RPBE//r2SCAN+rVV10 predicts that the reaction O-Zr(NMe2)(OH)2* + H2O → O-Zr(OH)3* + HNMe2 (co-reactant's ligand exchange; following O-H* + Zr(NMe2)4 → O-Zr(NMe2)3* + HNMe2 and then O-Zr(NMe2)3* + H2O → O-Zr(NMe2)2(OH)* + HNMe2 and then O-Zr(NMe2)2(OH)* + H2O → O-Zr(NMe2)(OH)2* + HNMe2; the grafted Zr is bonded to one O and one OH of the surface) on α-cristobalite SiO2(101) with 4.9 single silanols per nm² (1.63 nm² cell) (remark: r2SCAN+rVV10 missed its lab check on barriers) has an activation barrier (from the adsorbed state) of 0.43 eV, a transition-state energy (relative to the separated reactants) of 0.05 eV, a reverse barrier (from the adsorbed products) of 0.88 eV and an overall barrier (largest rise from any state to a later one, desorption included) of 0.43 eV.
ωB97M-V//r2SCAN+rVV10 with a CCSD(T) cluster correction gives the reaction Ge-H* + SiCl4 → Ge-Cl* + SiHCl3 (ligand's swap with surface hydrogen) on H-covered Ge(100)-(2×1) at 1 ML (one H per dimer atom) (1.28 nm² cell) (remark: not checked against measurements) an activation barrier (from the adsorbed state) of 1.77 eV, a transition-state energy (relative to the separated reactants) of 1.34 eV, a reverse barrier (from the adsorbed products) of 1.61 eV and an overall barrier (largest rise from any state to a later one, desorption included) of 1.77 eV.
HSE06-D3(BJ)//r2SCAN+rVV10 gives the etch step *NH2 + *NH → *N + NH3(g) (NH3 forming from NH2 and a neighbouring NH; once the site has reacted with 3 HBr) on bare β-Si3N4(0001) (1.50 nm² cell) (remark: not checked against measurements; the initial surface may have a lower form; the surface is metastable, as it has a lower form) an activation barrier of 1.07 eV, a reverse barrier (from the adsorbed products) of 1.49 eV and an overall barrier (largest rise from any state to a later one, desorption included) of 2.19 eV.
rev-vdW-DF2//r2SCAN+rVV10 gives the etch step (*Si)2SiF2 + Br2(g) → (*Si)SiBrF2 + *SiBr (Br2 breaking the Si-Si back bond; once the site has reacted with 1 F2) on Si(100)-(2×1), with one F on each dimer atom (1.18 nm² cell) (remark: r2SCAN+rVV10 missed its lab check on barriers; a lower path may exist) an activation barrier (from the adsorbed state) of 0.52 eV, a transition-state energy (relative to the separated reactants) of 0.28 eV, a reverse barrier of 1.56 eV and an overall barrier (largest rise from any state to a later one) of 0.52 eV.
HSE06-D3(BJ)//r2SCAN+rVV10 gives the reaction I* + H* → HI(g) (recombinative desorption) at facing atoms of two dimer rows (Ge-I and Ge-H) on otherwise uncovered silicon (001) surface with 2×1 periodicity (2.36 nm² cell) (remark: r2SCAN+rVV10 missed its lab check on barriers; a state with two lone dangling bonds may have a lower, spin-polarized form; no saddle was found) an activation barrier of 2.14 eV.